DFT results

When the reaction SiFI* → SiI* + F* on Ni/Si-terminated NiSi(111) is calculated with harmonic transition-state theory on optB88-vdW//rev-vdW-DF2 (remark: the same calculation in rev-vdW-DF2 missed its lab check on barriers; the surface itself rearranges; an adsorbate has partly split), the log10(k<sub>f</sub>/s⁻¹) at 200 °C is 3.9, the log10(k<sub>f</sub>/s⁻¹) at 300 °C is 5.4 and the log10(k<sub>f</sub>/s⁻¹) at 400 °C is 6.5.
We ran harmonic transition-state theory on RPBE//rev-vdW-DF2 on the reaction MoHCp(CO)3* → MoCp(CO)3* + H* on Mo(110) (remark: it probably has a faster way to split) and found that its log10(k<sub>f</sub>/s⁻¹) at 200 °C is 13.0, its log10(k<sub>f</sub>/s⁻¹) at 300 °C is 13.1, its log10(k<sub>f</sub>/s⁻¹) at 400 °C is 13.1, its log10 k<sub>b</sub> (s⁻¹ per site, unit coverages) at 300 °C is 3.3 and its log10 of the probability of reaction per surface impingement from the gas at 300 °C is 0.0.
When the reaction Mo(NH2)(Cp)* + H* → Mo(NH2)* + CpH* on Mo/N-terminated β-Mo2N(001) is calculated with harmonic transition-state theory on r2SCAN+rVV10//rev-vdW-DF2 (remark: the same calculation in rev-vdW-DF2 missed its lab check on barriers; only an estimate, as no saddle converged), the log10 of the site-normalized forward rate constant in s⁻¹ at unit coverages, 200 °C is -13.0, the log10 of the site-normalized forward rate constant in s⁻¹ at unit coverages, 300 °C is -8.5, the log10 of the site-normalized forward rate constant in s⁻¹ at unit coverages, 400 °C is -5.3 and the log10 k<sub>b</sub> (s⁻¹ per site, unit coverages) at 300 °C is -0.7.
When the carbon-depositing step CCHCHC(C)CHC* → CCHCHCCHC* + C* on the (111) face of rhodium is calculated with harmonic transition-state theory on rev-vdW-DF2 (remark: this method missed its lab check on barriers; the saddle has no imaginary mode on a rigid slab; the barrier may be too low, as DFT didn't follow the whole path), the log10(k<sub>f</sub>/s⁻¹) at 200 °C is 0.7, the log10(k<sub>f</sub>/s⁻¹) at 300 °C is 2.9, the log10(k<sub>f</sub>/s⁻¹) at 400 °C is 4.4 and the log10 k<sub>b</sub> (s⁻¹ per site, unit coverages) at 300 °C is 4.1.